First-principles data

r²SCAN+rVV10 with HSE06 band edges predicts that the WC-type ZrTe(10-10)/tetragonal CdSiAs2(101) interface (remark: this method failed a lab check: a barrier's change between two metals on one substrate) has an n-type SBH of 0.609 eV and a p-type SBH of 0.845 eV.
r²SCAN with HSE06 band edges gives AlAs(001) with a Tb overlayer (remark: this method failed a lab check: a barrier's change between two contacts on one III–V crystal; this method failed a lab check: a barrier's change between two nitrides or other such compounds on Si or Ge; 4f levels left out) an n-type SBH of 0.516 eV and a p-type SBH of 1.48 eV.
r²SCAN+rVV10 with HSE06 band edges predicts that the cubic VH2(110)/β-Li3Sb(111) interface, coincidence cell 2 (remark: this method failed a lab check: a barrier's change between two metals on one substrate) has an n-type SBH of 0.348 eV and a p-type SBH of 0.681 eV.
r²SCAN+rVV10 with HSE06 band edges gives the rhombohedral Ni3C(01-12)/rhombohedral InF3(0001) interface (remark: this method failed a lab check: a barrier's change between two metals on one substrate) an n-type SBH of 1.17 eV and a p-type SBH of 5.27 eV.